Computed values

compound  space group  functional  elastic stiffness coefficient c44 [GPa]  Poisson's ratio (Hill)  longitudinal sound speed in the polycrystalline material [km/s]  transverse elastic wave velocity in the polycrystal [km/s]  Debye temperature from elastic constants [K]
rhombohedral AuBa2O2F  R-3m, No. 166  PET-OMAD-S (machine-learned potential)  9.38  0.402  2.980  1.207  145.1